compound; symmetry; theory; result; observed
RuAl4; Cmmm; DFT-r2SCAN; "ρ_calc 4.28 g/cm^3; atomization energy per atom 4.47 eV/atom; total DOS at the Fermi energy 0.391 per eV per atom"; -
ZrTeS; P21/m; r2SCAN+rVV10; "ρ_calc 4.92 g/cm^3; energy relative to competing phases 14 meV per atom; atomization energy per atom 5.24 eV/atom; total DOS at the Fermi energy 0.04 per eV per atom"; -
AlTlSe2; I4/mcm; r2SCAN+rVV10; "ρ_calc 6.24 g/cm^3; energy relative to competing phases -70 meV per atom; atomization energy per atom 3.75 eV/atom"; -
ZrBe2; P63/mmc; DFT-r2SCAN; "ρ_calc 4.43 g/cm^3; atomization energy per atom 4.62 eV/atom; total DOS at the Fermi energy 0.254 per eV per atom"; ZrBe2 (P6/mmm): density = 4.429 g/cm³ (X-ray density)
Mn2NbP12; C2/c; DFT-r2SCAN; "ρ_calc 4.25 g/cm^3; energy relative to competing phases -8 meV per atom; atomization energy per atom 3.96 eV/atom"; -
Cu4Pr4O11; P2/m; r2SCAN+U; ρ_calc 7.31 g/cm^3; -
ReTi2Si6; C222; DFT-r2SCAN; "ρ_calc 6.18 g/cm^3; energy relative to competing phases 27 meV per atom; atomization energy per atom 5.46 eV/atom; total DOS at the Fermi energy 0.32 per eV per atom"; -
Ni2Si3; P63/mmc; DFT-r2SCAN; "ρ_calc 5.22 g/cm^3; energy relative to competing phases 15 meV per atom; atomization energy per atom 5.05 eV/atom; total DOS at the Fermi energy 0.27 per eV per atom"; -